DFT-LDA run on hexagonal MoSeTe in P-6m2 finished: average electron effective mass = 0.70 m0
r2SCAN meta-GGA run on cubic yttria in Ia-3, under biaxial strain of +2.4% in the (001) plane, other dimensions fixed finished: average electron effective mass = 0.53 m0
DFT (PBEsol) run on Ga4AlPAs4 in Cm, +0.75% biaxial strain in the (001) plane finished: average electron effective mass = 0.06 m0
vdW-DF run on monoclinic Cd₂MgSe₃ in P2₁, +1% strain along [010], no Poisson relaxation finished: average electron effective mass = 0.13 m0
GFN1-xTB (tight binding) run on trigonal ZrSi₅C₆ in P3m1 finished: average electron effective mass = 2.33 m0
DFT-LDA run on monoclinic In₂ScYN₄ in P2/m finished: average electron effective mass = 0.42 m0
PBEsol+D3 run on anti-Ruddlesden–Popper Ba₄As₂O, under biaxial strain of +2.4% in the (100) plane, other dimensions fixed finished: average electron effective mass = 0.22 m0
PBE+D3(BJ) run on monoclinic GaAuCl₄ in C2/m, at p = 2 GPa (remark: doubtful) finished: average electron effective mass = 0.54 m0
DFT (PBEsol) run on monoclinic CdLi₂SiO₄ in C2/m, under biaxial strain of +2.4% in the (001) plane, other dimensions fixed finished: average electron effective mass = 0.41 m0
PW91 run on monoclinic GaAgSeTe in Cc, -1.2% (001) biaxial strain finished: average electron effective mass = 0.04 m0
GLLB-SC run on Mg2STe in P4/mmm, at 2 GPa finished: average electron effective mass = 0.31 m0
DFT-LDA run on BaPbZr2O6 in P4/mmm, -4.5% uniaxial strain along [110] finished: average electron effective mass = 0.44 m0
r2SCAN meta-GGA run on triclinic Cd₃Br₄Cl₂ in P-1, -2.4% (100) biaxial strain finished: average electron effective mass = 0.30 m0
DFT (PBEsol) run on trigonal ordered Na₀.₇₅Li₀.₂₅S in P-3m1, -1.2% (0001) biaxial strain finished: average electron effective mass = 0.56 m0
r2SCAN meta-GGA run on HfZrSn2S8 in C2/m, -0.5% uniaxial strain along [010] finished: average electron effective mass = 0.33 m0
DFT (PBEsol) run on ZrO2 in Pca21, +2% biaxial strain in the (001) plane (remark: doubtful) finished: average electron effective mass = 2.16 m0
LAK run on trigonal ordered In₀.₅Sc₀.₅N in P3m1, at the lattice parameters of InAlN₂ finished: average electron effective mass = 0.30 m0
DFT (PBE) run on Zn3SSe2 in Cmc21 finished: average electron effective mass = 0.12 m0
DFT (PBE) run on tetragonal thulium vanadate in I4₁/amd (remark: doubtful: the gap is so narrow that the bands may be inverted) finished: average electron effective mass = 7.20 m0
r2SCAN+rVV10 run on hexagonal Ga₂NBr in P-6m2 finished: average electron effective mass = 0.85 m0
WC run on trigonal ordered CdS₀.₆₂₅Se₀.₃₇₅ in P3m1 finished: average electron effective mass = 0.09 m0
DFT (PBEsol) run on GaAlBN3 in P3m1, at 4.5 GPa finished: average electron effective mass = 0.38 m0
r2SCAN meta-GGA run on orthorhombic ordered Mg₀.₅Zn₀.₅O in Pmmn, +3.6% strain along [001], no Poisson relaxation finished: average electron effective mass = 0.28 m0
PW91 run on hexagonal lithium bismuthide in P6₃/mmc, uniaxial strain ε = -2.4% along [0001] finished: average electron effective mass = 0.28 m0
RPBE run on orthorhombic tantala in Pmm2, under biaxial strain of +2% in the (001) plane, other dimensions fixed finished: average electron effective mass = 0.56 m0
DFT (PBEsol) run on GeSi15 in Amm2, +1% biaxial strain in the (010) plane (remark: doubtful) finished: average electron effective mass = 0.44 m0
r2SCAN+rVV10 run on Y2InGa3N6 in P31m finished: average electron effective mass = 0.18 m0
r2SCAN meta-GGA run on trigonal Zn₃Cd₃S₅Se in P3m1 finished: average electron effective mass = 0.16 m0
DFT (PBEsol) run on monoclinic AlGa₅P₆ in Pm, +3% (001) biaxial strain finished: average electron effective mass = 0.18 m0
DFT (PBE) run on trigonal magnesium germanium nitride in P3m1 (remark: doubtful: the gap is so narrow that the bands may be inverted) finished: average electron effective mass = 0.12 m0
DFT (PBE) run on Al3SbAs2 in P3m1 finished: average electron effective mass = 0.09 m0
PBE+U run on orthorhombic ordered BaZr₀.₅Ti₀.₅O₃ in Amm2 finished: average electron effective mass = 0.63 m0